Calculated properties

Formula, Space group, Case, Theory, Remark, Result
NH3/hydroxylated β-Ga2O3(010) with terminal and bridging OH coverages of 5.8 and 5.8 nm⁻² respectively, -, 0.73 intact molecules per nm², HSE06-D3//r2SCAN+rVV10, not checked against measurements, E_ad (negative values indicate attraction to the surface) -1.09 eV
diamond cubic Si, -, "nitrogen–selenium defect pair (N_i–Se_Si), charge +1, atom: Si with 3 Si at 2.34 to 2.37 Å and 1 Se at 2.45 Å, 2.4 Å from the defect", PBEsol ΔSCF on r2SCAN geometries, such values missed their lab check; one k-point can split like atoms by about 0.3 eV; the frozen core may make Si's shifts 10 to 20% too large, Si 2p core-level shift relative to the perfect crystal 0.96 eV
aqueous-phase attack of the OH⁻ ion that cleaves the Si–N bond of Si(NH2)F2-N(SiH3)2 (a cluster representing silicon nitride), -, "1 M etchant, 3 more waters treated explicitly, associative channel", PBE0-D3(BJ)/SMD//B3LYP-D4, "this method missed its lab check; in ωB97M-V/SMD it lies below a neighboring minimum, so is no barrier from that side", ΔG(isolated reactants → H-transfer TS4) at 25 °C 1.3 kJ mol⁻¹
bare (001) face of TiSi2 in the C54 structure (Strukturbericht notation), -, "reaction Ru(tmm)(CO)3 → Ru(tmm)(CO)2* + CO* (Ru(tmm)(CO)3 = tricarbonyl(trimethylenemethane)ruthenium) at a full inhibitor layer of butylphosphonic acid (bound by BuPO3H2 → PC4H10O3* + H*; 3.8 per nm²), less one molecule per cell,, 1.57 nm² slab cell, gas phase at 10 Pa", transition-state theory on optB88-vdW//r2SCAN+rVV10, "not checked against measurements; a surface atom is drawn up, over an unknown barrier; from a constrained structure, not a true saddle; the product can fall back, so it assumes a further step that takes 1 s; the slab has a lower form; with estimated vibrations", "log10 of the net turnover frequency in s⁻¹ at 150 °C, neglecting competing reactions -14.1; log10 of the net turnover frequency in s⁻¹ at 250 °C, neglecting competing reactions -14.3; log10 of the net turnover frequency in s⁻¹ at 350 °C, neglecting competing reactions -14.4"
the reaction NiCl* → Ni* + Cl* on Al/Ni-terminated NiAl(110) precovered with 7.5 AlCl per nm², -, 0.94 nm² cell, RPBE//rev-vdW-DF2, "the layer rearranges into a higher form than its reference, and a lower one may exist; the barrier may be far too high, as the top wasn't joined to the reactant; no saddle, as the path falls straight to the products", peak energy of the proposed reaction pathway with respect to the adsorbed reactant 0.77 eV
gaseous PbCl4, -, name: lead tetrachloride, binary-encounter-Bethe (BEB) theory on Hartree-Fock orbitals with an ωB97M-V threshold, "not checked against measurements; too low, as an outer core shell is left out", Maxwellian electron-impact ionization rate coefficient at T_e = 2 eV 2e-16 m³/s; Maxwellian electron-impact ionization rate coefficient at T_e = 3 eV 2.2e-15 m³/s; Maxwellian electron-impact ionization rate coefficient at T_e = 5 eV 1.8e-14 m³/s; Maxwellian electron-impact ionization rate coefficient at T_e = 10 eV 1e-13 m³/s
amorphous Si3N4 with 4.3 NH2 and 4.3 NH per nm², -, "reaction [C4H11N]* + HfCl4 → [C4H11N]·HfCl4 at a full inhibitor layer of butylamine (bound by BuNH2 → C4H11N*; 1.7 per nm²), less one molecule per cell,, 1.16 nm² cell", r2SCAN+rVV10, one patch of a glass that a learned potential made; the reference layer relaxed to a lower form; the slab has a lower form, transition-state Hf–N distance (reacting atoms) 2.60 Å; transition-state N–Si distance (reacting atoms) 2.53 Å
Al(CH3)3Cl(a) + Rh(PF3)2(a) → Rh(CH3)(PF3)2(a) + Al(CH3)2Cl(a) on a Rh(111) surface, -, -, optB88-vdW//rev-vdW-DF2, this method puts whole depositions too far uphill; a pose with a barely broken bond is lower, reaction energy at infinite separation of the adsorbed species -1.07 eV
Al(CH3)2ClF_ads → Al(CH3)2Cl_ads + F_ads on aluminum-terminated Al3Ti(110), -, -, harmonic transition-state theory on optB88-vdW//rev-vdW-DF2, the same calculation in rev-vdW-DF2 missed its lab check on barriers, log10(k_f/s⁻¹) at 200 °C 1.6; log10(k_f/s⁻¹) at 300 °C 3.7; log10(k_f/s⁻¹) at 400 °C 5.1
hexagonal CdS, -, interstitial magnesium, DD-RSH-CAM + a hydrogenic model with r2SCAN's band mass, a lower state may be missing; this method missed its lab check, (2+/1+) defect level above the top of the valence band 2.69 eV; (2+/1+) defect level below the bottom of the conduction band 0.12 eV; (1+/0) defect level above the top of the valence band 2.78 eV; (1+/0) defect level below the bottom of the conduction band 0.03 eV
Ge–O bond cleavage in GeCl3-OGeH3 (a cluster model of GeO2) by OH⁻ in aqueous solution, -, "1 M etchant, 3 more waters treated explicitly, associative channel", ωB97M-V/C-PCM//B3LYP-D4, this method missed its lab check, Gibbs free energy change for forming the third intermediate (adduct) from the isolated reactants at 25 °C -78.5 kJ mol⁻¹; Gibbs free energy of the fourth transition state (Ge-O bond cleavage) relative to the separated reactants at 25 °C -59.4 kJ mol⁻¹; G(product complex) − G(separated reactants) at 25 °C -76.4 kJ mol⁻¹
Ga-Sb bond breaking by H2O in the water-solvated GaCl2(H2O)-SbH2 cluster model of GaSb, -, "pure-water hydrolysis, 3 explicit water molecules added", r2SCAN-D4/SMD//B3LYP-D4, this method missed its lab check; includes the metal's uptake of water; the metal may hold too few waters, "Gibbs free energy of association of the separated reactants into the reactant complex at 25 °C -10.0 kJ mol⁻¹; Gibbs free energy change from the isolated reactants to the first transition state, which involves hydrogen transfer, at 25 °C 76.1 kJ mol⁻¹; Gibbs energy of the reaction intermediate referenced to the infinitely separated reactants (bond still intact, nothing newly coordinated to the metal except water, 25 °C) 57.8 kJ mol⁻¹; Gibbs free energy change ΔG on going from the separated reactants to the second TS (Ga–Sb scission) at 25 °C 62.2 kJ mol⁻¹; G(product complex) − G(separated reactants) at 25 °C 6.3 kJ mol⁻¹"
HfO2/SiO2 on Si0.75Ge0.25(001) strained to Si, -, Si atom (bonded to 2 Ge at 2.40 Å and 1 Si at 2.40 Å; 0.0 Å from the defect's centre; 0.3 Å into the Si0.75Ge0.25 from the Si0.75Ge0.25/SiO2 interface at the channel's lower face) at a Si dangling bond (backed by two Ge and one Si) (charge -1; 0.3 Å into the Si0.75Ge0.25 from the Si0.75Ge0.25/SiO2 interface at the channel's lower face) in a stack, PBEsol ΔSCF on HSE06 geometries, atoms' shifts narrowly missed their lab check; one small model of the interface; the alloy is an ordered stand-in; the frozen core made Si's shifts 12% too large in test molecules, ΔE_B(Si 2p) with respect to the mean E_B inside the Si0.75Ge0.25 without the defect -1.14 eV; initial-state Si 2p CLS vs. the mean line of the defect-free Si0.75Ge0.25 interior -1.11 eV; total Si 2p BE shift minus its initial-state part (ref. mean line inside defect-free Si0.75Ge0.25) -0.03 eV
isolated neutral He–Zr diatomic system, -, most stable electronic state found within the spin-unrestricted approach, scalar-relativistic PBE0, unlike r2SCAN's, net unpaired electron count at an internuclear distance of 0.2 Å 4; net unpaired electron count at an internuclear distance of 0.6 Å 2; net unpaired electron count at an internuclear distance of 1.1 Å 2; net unpaired electron count at an internuclear distance of 1.2 Å 2; net unpaired electron count at an internuclear distance of 1.3 Å 2
low-density amorphous InGaZnO4 (5.53 g/cm³), -, "Ga atom (bonded to 5 O; 3.24 Å from the defect) at an O vacancy (charge 0; the missing O was bonded to 3 In and 1 Ga; nearest metals In at 1.5 Å, Ga at 1.8 Å, In at 2.6 Å, In at 2.7 Å and Ga at 3.2 Å)", DFT (r2SCAN), such values missed their lab check; a learned potential made the glass; includes a lasting rearrangement of the glass, ⁷¹Ga C_Q 13.3 MHz; EFG tensor asymmetry 0.59
clean (10-10) face of GaN, -, "reaction GaCl3(g) → GaCl2* + Cl* (dissociative adsorption; GaCl2 goes to the N atom and Cl to the Ga atom) at two bonded surface atoms (bare Ga and bare N), 1.32 nm² slab cell", r2SCAN+rVV10, not checked against measurements, binding energy before reaction (negative if bound) -3.25 eV
clean m-HfO2(001), -, "C atom (in C2H3O; bonded to 3 H and C) of reacted acetic acid (split into C2H3O (on Hf and O) and OH (on Hf)), areal coverage of 0.95 per square nanometer", HSE06 ΔSCF on r2SCAN+rVV10 geometries, "not checked against measurements; the surface is metastable, as it has a lower form; other products may be lower", C 1s core-level shift (CLS) from the line of C with bonds to 3 H and to C in gas-phase AcOH -0.43 eV
gaseous Sc(NH2), -, name: amidoscandium, B2GP-PLYP-D3(BJ)//ωB97X-D3(BJ), not checked against measurements; spin-contaminated, adiabatic ionisation energy 6.19 eV; E(neutral) − E(anion) with both at the neutral equilibrium geometry 0.26 eV; EA (adiabatic) 0.41 eV
amorphous In-Zn-O with In:Zn = 2:1, -, "In atom (bonded to 5 O; 2.66 Å from the defect) at an O vacancy holding two H (charge 0; as two H on metals; the missing O was bonded to 4 In; nearest metals In at 2.1 Å, In at 2.2 Å, In at 2.7 Å, In at 3.0 Å and In at 3.5 Å)", HSE06 on r2SCAN geometries, "such values missed their lab check, which had only other elements; a learned potential made the glass; the structure isn't a minimum in HSE06", ¹¹⁵In C_Q 257 MHz
the reaction Mo(CH2CHCHCH2)3* → Mo(CH2CHCHCH2)2* + CH2CHCHCH2* on Mo(110), -, -, r2SCAN+rVV10//rev-vdW-DF2, this method puts whole depositions too far uphill, reaction energy at infinite separation of the adsorbed species -0.99 eV
GaAs, F-43m, pure shear stress on the (001) plane in the [100] direction, DFT (PBEsol), -, Cauchy shear stress at 21% shear strain 9.51 GPa; Cauchy shear stress at 24.5% shear strain 10.0 GPa; Cauchy shear stress at 26.4% shear strain 10.1 GPa; Cauchy shear stress at 28% shear strain 10.0 GPa; Cauchy shear stress at 29.8% shear strain 9.71 GPa; Cauchy shear stress at 31.5% shear strain 8.86 GPa
HfZrO4, Pc, "hydrogen–titanium defect pair (H_i–Ti_Hf), alloy with ordered site occupancies, energetically preferred defect structure taken separately for each charge", DFT (r2SCAN), the supercell may bias an open shell's anisotropy; not checked against measurements, "minimum eigenvalue of the elastic dipole tensor P(q = -2), electron chemical potential at the VBM (positive for a defect that expands the host) -3.8 eV; middle of the three eigenvalues of the elastic dipole P, charge state q = -2, Fermi level pinned at the VBM, P > 0 for expansion 6.2 eV; largest principal value of the elastic dipole tensor in charge state -2 with the Fermi level at the VBM (positive for lattice expansion) 10.1 eV"
cyclo[CH(SiCl)CHCHCHCH]* -> cyclo[CH(Si)CHCHCHCH]* + Cl* on Si-terminated NbSi2(10-12), -, -, optB88-vdW//rev-vdW-DF2, not checked against measurements, reaction energy at infinite separation of the adsorbed species -0.60 eV
fcc Ir(111)/Ir(111) interface with 12.1 × 10¹⁴ S atoms/cm² between the two sides, -, "written bottom/top, close-packed rows ∥, the two leads aligned with each other", LAK + Landauer transport, the same calculation in r2SCAN missed its lab check on sharp joins of pure metals; an idealized interface, "specific resistance 0.913 fΩ m²; ⟨R⟩, average electron reflection probability 62.9 %; area-normalized Landauer conductance 0.6895 ×10¹⁵ S/m²"